| Formula | Space group | Case | Theory | Remark | Result |
|---|---|---|---|---|---|
| YMnGe | #62 | neutral Y-site vacancy (V_Y), simulation box of 24 atoms | r²SCAN+rVV10 | - | electronic DOS in a window of about ±0.4 eV centered on the Fermi energy 0.539 states/eV per atom; spin polarization near the Fermi level 4.69 %; M_tot per cell 1.151 μB; largest atomic spin magnetic moment 4.059 μB |
| Cd₄HgSe₅ | #119 | (100) face, 4.3-Å-thick slab | HSE06 | - | calculated direct gap Eg,dir 2.443 eV |
| Zr₃RuFe₂ | #123 | - | r2SCAN | doubtful | volume 16.8 A^3/atom |
| In5N2P2Sb | I-4m2 | neutral In vacancy (next to 4 P), 30-atom cell, from the pure elements | r2SCAN | - | defect formation enthalpy ΔHf 3.09 eV |
| Y₆Ag₄AlGa | #12 | - | PET-OMAD-S (machine-learned potential) | - | volume 22.9 A^3/atom |
| TiBi₂ | - | (101) thin film, approximately 9 Å thick, with As on the outermost Bi sites | PBEsol | - | electronic DOS in a window of about ±0.2 eV centered on the Fermi energy 0.685 states/eV per atom |
| manganese gallate (MnGa₂O₄) | #82 | Fe substitutional on Mn (Fe_Mn), substituted fraction x = 1/5 | r2SCAN | - | M_tot per cell 24.07 μB; largest atomic spin magnetic moment 4.240 μB |
| Ir₂CoZn | #99 | (110) face, 7.6-Å-thick slab | HSEsol | - | electronic DOS in a window of about ±0.2 eV centered on the Fermi energy 0.486 states/eV per atom; spin polarization near the Fermi level 6.89 %; largest atomic spin magnetic moment 2.118 μB |
| Mg5Zn4Al4 | I4/m | (101) surface, 7.6 Å film | SOGGA | doubtful | electronic DOS in a window of about ±0.2 eV centered on the Fermi energy 0.419 states/eV per atom |
| RbTlAu₂I₄ | #23 | - | LDA | - | calculated direct gap Eg,dir 2.509 eV |
| Ba₂UCu₂S₅ | #12 | - | PBEsol+SOC | doubtful: the moment doesn't fit the electron count, so bands are partly filled on this k-mesh | largest atomic spin magnetic moment 1.608 μB; largest orbital moment magnitude on any atom 2.143 μB |
| Hf2TaSe6 | C2/m | sheet, 2 layers | r²SCAN+D3(BJ) | - | cleavage energy Ecl 0.37 J/m2 |
| rocksalt neptunium arsenide | - | (001) face, 11.4-Å-thick slab | PBEsol | - | electronic DOS in a window of about ±0.2 eV centered on the Fermi energy 3.706 states/eV per atom; spin polarization near the Fermi level 93.12 %; largest atomic spin magnetic moment 3.397 μB |
| Sc₅PdGa₄ | #123 | - | r2SCAN | - | volume 18.5 A^3/atom |
| defect chalcopyrite zinc gallium selenide | #82 | Cd substitutional on Zn (Cd_Zn), substituted fraction x = 1/5 | MACE-MPA-0 (machine-learned potential) | - | substitutional energy 0.18 eV |
| Mg6SSe5 | C2/m | (010) surface, 5.7 Å film | HSE06 | - | average distance from each atom to its closest neighbor 2.620 angstrom; geometric slab thickness excluding atomic radii 3.905 angstrom; shortest interatomic distance d_min 2.521 angstrom |